DFT results

Compound; Symmetry; System; Method; Remark; Surface energy per unit area [J/m2]
MgNi4Y; #216; (210)-oriented surface; r²SCAN; -; 1.92
In5Pb; Cmmm; (111) surface; r²SCAN; perhaps lowered by a distortion; 0.35